First-principles data

Calculations on Th5Ge4As [I4/m] with r2SCAN+rVV10 (remark: 100% if the elements aren't told apart) yield a relative area of the most exposed facet family in the Wulff construction of 67 %.

With r2SCAN, we obtain for Ti₈GeSi₇ [P1̄] (remark: 52% if the elements aren't told apart) a relative area of the most exposed facet family in the Wulff construction of 26.8 %.